Compound, Space group, Method, Result
Li2O6PV, Pna21, r²SCAN, avg. Bader vol. (Li) 3.1 Å3; avg. Bader vol. (V) 6.7 Å3; avg. Bader vol. (P) 2.8 Å3; avg. Bader vol. (O) 14.3 Å3
Co6Ni5Rh, Cmmm, r²SCAN, avg. Bader vol. (Co) 10.5 Å3; avg. Bader vol. (Ni) 10.9 Å3; avg. Bader vol. (Rh) 14.5 Å3